WO3 glass, reaction W-O + HF → W-F + H-O of one molecule with one W-O bond, at the bond with the lowest-energy activated complex found by r²SCAN+rVV10 (remark: barely checked against measurements; a learned potential made the glass; its cells are open ones, with large voids; probably about 0.2 eV too low, to judge by coupled cluster on molecules; the search is unsure in glasses with a metal; the molecule may have easier ways to react; the attacked bond doesn't fully break; a higher saddle may lie on the way) → energy barrier relative to the most stable pre-reaction complex at the bond 0.06 eV
an extra O atom in amorphous Ti47N33O20, in one cell, at the most stable site, with nearby atoms Ti 1.97, Ti 1.98, Ti 2.08, Ti 2.19 Å away by r²SCAN (remark: a most stable site has a host atom moved to another place, and a lower one may have been missed; a learned potential made the glass) → Bader charge on O -1.33 e, approximate partial molar volume of oxygen (per atom) 2.5 Å^3, maximum atomic displacement in the host (occurring for N) 2.50 angstrom
ordered ZnSe0.25S0.75 (#215), Zn-site Y (Y_Zn), ordered alloy, elemental reference states for all atomic chemical potentials by r²SCAN with HSE06 band edges (remark: not checked against measurements) → E_form (E_F at midgap) -1.91 eV, thermodynamically stable charge state at E_F = E_VBM + E_g/2 1 e
oxygen vacancy with an added fluorine atom near the interface of orthorhombic Hf0.5Zr0.5O2(100) deposited on amorphous SiO2, depth into orthorhombic Hf0.5Zr0.5O2 from interface 2: 0.3 Å by r²SCAN (remark: one site in one model; shallow levels aren't counted; the defect moves or rebonds away from this site; includes a wider rearrangement of the stack) → stable charge across the gap of orthorhombic Hf0.5Zr0.5O2 1 e
monolayer of MoS2 to which 8.6 O per nm² have been added, recoil ejection of SO from the surface, 3.075 eV recoil of SO as a whole along the outward surface normal, 2 S-O bonds to the surface, S 3.25 Å below the highest atom, 1.40 nm² cell, 0 K, single trajectory, departing fragment = kicked atoms plus any ligands still attached, minus any atoms that broke away by r²SCAN molecular dynamics (remark: may be off, as the trajectory didn't conserve energy well) → normal-component kinetic energy of the leaving fragment at 146.37 fs 0.64 eV, normal-component kinetic energy of the leaving fragment at 179.37 fs 0.43 eV, normal-component kinetic energy of the leaving fragment at 215.36 fs 0.42 eV, normal-component kinetic energy of the leaving fragment at 263.36 fs 0.24 eV, normal-component kinetic energy of the leaving fragment at 314.36 fs 0.19 eV, normal-component kinetic energy of the leaving fragment at 377.36 fs 0.10 eV
pristine (101) facet of anatase TiO2, Si atom (in Cl3Si; bonded to 3 Cl, and to O of the surface) of reacted SiCl4 (split into Cl3Si (on O and Ti) and Cl (on Ti)), θ = 0.86 nm⁻² by HSE06 ΔSCF on r²SCAN+rVV10 geometries (remark: not checked against measurements; other products may be lower) → shift in Si 2p3/2 core ionisation energy relative to silicon attached to 4 Cl in SiCl4 gas -1.30 eV
ZnO (P63mc) with Mn on 1.39% of the Zn sites (5.9×10²⁰ cm⁻³), periodic array of neutral dopants, at the undoped r2SCAN lattice, no spin-orbit coupling by LAK on r²SCAN geometries (remark: not checked against measurements; other states lie between the host-like edges) → calculated change in E_g with doping (host-like valence edge to host-like conduction edge) 0.048 eV
the reaction CH2CH* + O* → CH2C* + OH* on Ir(100) by harmonic transition-state theory on r²SCAN+rVV10//rev-vdW-DF2 (remark: the same calculation in rev-vdW-DF2 missed its lab check on barriers) → log10 of the forward rate constant in s⁻¹ at 200 °C, per site at unit coverages 4.6, log10 of the forward rate constant in s⁻¹ at 300 °C, per site at unit coverages 6.1, log10 of the forward rate constant in s⁻¹ at 400 °C, per site at unit coverages 7.2, log10 of the backward rate constant in site⁻¹ s⁻¹ at 300 °C and unit coverages 3.9